## Mo₂C in P3̄1m, Pb(Mo), 1 in 18
r²SCAN+rVV10 results
density of states within about 0.4 eV of the Fermi level: 0.567 states/eV per atom

## IrCo₅Cr₂ in I4/mmm
DFT (PBEsol) results
remark: doubtful
density of states within about 0.4 eV of the Fermi level: 1.179 states/eV per atom
spin polarisation near the Fermi level: -35.61 %
shear modulus (Hill average): 172.4 GPa
Young's modulus (Hill average): 412.9 GPa
highest zone-centre vibration of the computed cell: 299.0 cm⁻¹
largest spin moment on one atom: 1.453 μB

## W₉V₂Nb in Immm
HSEsol results
theoretical band gap: 0.00 eV

## NiIrRa₂O₆ in Fm3̄m, neutral Va(O), 30-atom cell
r2SCAN meta-GGA results
net spin moment of the cell: 13 μB
largest spin moment on one atom: 1.745 μB

## CoMo₄Ta₅ in P4/mmm, (110) surface, 6.8 Å film
r2SCAN meta-GGA results
density of states within about 0.2 eV of the Fermi level: 0.896 states/eV per atom
spin polarisation near the Fermi level: -8.14 %
largest spin moment on one atom: 1.661 μB

## Zn5STe4 in Cm, In substituting for Zn (next to 4 Te), 1 in 25
r2SCAN meta-GGA results
remark: doubtful
substitution energy: 1.46 eV

## Mg2ZrNi9 in R-3m, Ta substituting for Zr, 1 in 4
DFT (PBEsol) results
remark: doubtful
spin polarisation near the Fermi level: -8.21 %
net spin moment of the cell: 4.307 μB
largest spin moment on one atom: 0.145 μB

## Pd₉Mg₂Ca in P4/mmm, neutral Va(Pd) (site 2 of 4), 24-atom cell
r2SCAN meta-GGA results
mean outward shift of the defect site's first shell of neighbours: -0.034 Å
largest shift of a host atom: 0.070 Å